With HSE06 hybrid DFT, we obtain for orthorhombic CaGa2Se2Te2 [Cccm] (+3.6% biaxial strain parallel to (001)) a calculated smallest direct gap of 1.847 eV, a hole mass (harmonic mean over directions) of 0.574 m_e, an energy relative to the unstrained cell of 17.30 meV/atom and a mean in-plane stress, positive in tension of 2.522 GPa.

With LAK, we obtain for tetragonal TiCoNi2 [P4/mmm] (constrained to the TiNi2Pd lattice) (remark: doubtful) a magnetic moment of 0.22 μB/atom.